Computed values

compound & symmetry & system & method & result & experimental value \\
\hline
SnPtTe4 & P2/m & neutral Te vacancy (next to 2 Pt and 1 Sn), 24-atom cell & PBE+D3(BJ) & average outward relaxation of the first-neighbor shell around the defect -0.117 Å; maximum host-atom displacement Δr$_{max}$ 0.567 Å & - \\
tetragonal ZrO$_{2}$ (zirconium dioxide) & P4$_{2}$/nmc & (100) surface, 9.0 Å thick layer & PBEsol & electron affinity χ 2.12 eV & ZrO2 (phase not stated): electron affinity = 2.5 eV \\